At the DFT (PBE) level, HfTiTe4 in P-3m1 (remark: doubtful: it includes the strain energy of another functional's geometry) shows an E_f of -0.7 eV atom⁻¹.
At the DFT (LDA) level, GaGe2SbSe5 in P3m1 shows an E_f of -0.3 eV atom⁻¹.
According to DFT (PBE), Mo4Fe2B in Fd-3m, no. 227 has an E_f of 0.0 eV atom⁻¹.
According to DFT (PBEsol), Na3AuO3 in P42/mnm has an E_f of -1.1 eV atom⁻¹.
According to DFT (PBEsol), ordered Sr0.5Ca0.5CuO2 in P4/mmm, no. 123 has an E_f of -1.8 eV atom⁻¹.
At the DFT (LDA) level, Ba2TiNbO6 in P4/mmm, no. 123 (remark: doubtful: it includes the strain energy of another functional's geometry) shows an E_f of -3.4 eV atom⁻¹.
At the MACE-MPA-0 (machine-learned potential) level, RuRhNiAl3 in P4mm shows an E_f of -0.8 eV atom⁻¹.
According to DFT (r2SCAN), Sc2RuFeO6 in R3, no. 146 has an E_f of -2.5 eV atom⁻¹.
At the AM05 level, Ta2Sb in P6_3/mmc, no. 194 (remark: doubtful: it includes the strain energy of another functional's geometry) shows an E_f of 0.2 eV atom⁻¹.
At the MACE-MPA-0 (machine-learned potential) level, RuGe in P63/mmc (started as wurtzite) shows an E_f of 0.2 eV atom⁻¹.
At the PET-OMat-S (machine-learned potential) level, AgCdSb in F-43m, no. 216 shows an E_f of 0.0 eV atom⁻¹.
According to rev-vdW-DF2, SbB2N3 in P63/mmc has an E_f of 1.3 eV atom⁻¹.
According to PET-OMat-S+D3(BJ) (machine-learned potential), ordered HgS0.6Se0.2Te0.2 in Imm2, no. 44 has an E_f of -0.2 eV atom⁻¹.
According to DFT (PBEsol), shandite (Ni3Pb2S2) has an E_f of -0.4 eV atom⁻¹.
At the rev-vdW-DF2 level, GePb2C3 in P3m1, no. 156 shows an E_f of 1.3 eV atom⁻¹.
At the DFT (LDA) level, Li2Pd3SSe8 in R-3m (remark: doubtful: it includes the strain energy of another functional's geometry) shows an E_f of -0.3 eV atom⁻¹.